Crystal  Symmetry  System  Functional  Remark  Result  experiment
CrMn2O4  C2/c  -  hybrid DFT (HSE06)  -  V/N 10.9 Å3/atom  -
V-phase Ni4Nb4Si7(321) slab  -  NSP calculation  DFT (r2SCAN)  -  WF 4.38 eV  -
Rh2TbSi2(103) slab  I4/mmm  -  DFT (r2SCAN)  -  WF 4.20 eV  -
Ni2Hf(001) slab  I4/mmm  NSP calculation  DFT (r2SCAN)  -  specific surface energy 2.20 J m-2  -
CuNi4U  F-43m  -  DFT (r2SCAN)  -  density ρ 11.45 g/cm3; energy relative to the most stable decomposition products -13 meV per atom; cohesive energy (E_coh) 4.87 eV atom⁻¹; DOS(E_F) 0.56 per eV per atom  -
NbY3O7  C2221  -  the study of doping limits (r²SCAN, against HSE06's band edges)  -  CBM energy minus n-type Fermi-level pinning energy 0.61 eV; p-type doping limit relative to the valence band maximum 1.53 eV  -
In2Li2SiS6  Cc  -  r²SCAN+rVV10  -  density ρ 3.21 g/cm3; energy relative to the most stable decomposition products -16 meV per atom; cohesive energy (E_coh) 3.93 eV atom⁻¹  density = 3.203 g/cm³ (monoclinic, from X-ray cell)
Ga2Ti5N3  R-3m  interstitial Br  DFT (r2SCAN)  with one Ga atom pushed out of its site  relaxation volume Ω_rel of an interstitial bromine atom 14.4 Å^3  -
AlCu5Pd4  R-3m  -  r²SCAN+rVV10  -  density ρ 9.93 g/cm3; energy relative to the most stable decomposition products 27 meV per atom; cohesive energy (E_coh) 4.53 eV atom⁻¹; DOS(E_F) 0.36 per eV per atom  -
Ca2RhIrO6  C2/m  neutral O vacancy, O-rich  DFT (r2SCAN)  -  formation energy 3.36 eV  -
ZnInGaO4 (indium gallium zinc oxide)  Cmcm  -  hybrid DFT (HSE06)  -  calculated band gap 2.74 eV  ZnInGaO4 (R-3m): band gap = 3.5 eV (single crystal)
CoMo4Ta5(001) slab  P4/mmm  -  RPBE  -  O adsorption energy (RPBE) -1.741 eV  -
FeVSb  F-43m  neutral vanadium vacancy (Vac_{V}), in the vanadium-rich limit  DFT (r2SCAN)  -  formation energy 1.74 eV  -
Mg7La2  P-3m1  -  r²SCAN+rVV10  -  heat of formation -0.10 eV atom⁻¹  -
kesterite SnZnAg2Te4  -  neutral Ag vacancy (V_{Ag}), in the silver-rich limit  r²SCAN+rVV10  -  formation energy 0.36 eV  -
Mg2BaSi2O7(110) slab  Cmcm  atoms: as cut  r²SCAN+rVV10  -  ionization potential (semilocal DFT) 7.58 eV; semilocal EA 2.64 eV  -